Q: What does r2SCAN+rVV10 give for BaLaAgS3 (space group Pnma, no. 62)?
A: The energy separation between the two highest valence bands is 0.08 eV.

Task: estimate the r2SCAN result for RbBeScS3 (space group Cmcm, no. 63).
Answer: energy separation between the two highest valence bands 0.12 eV

Task: estimate the r2SCAN+rVV10 result for FrAcSe2 (space group R-3m, no. 166).
Answer: energy separation between the two highest valence bands 0.00 eV

Task: estimate the r2SCAN result for NaLiSb2S4 (space group C2, no. 5).
Answer: energy separation between the two highest valence bands 0.85 eV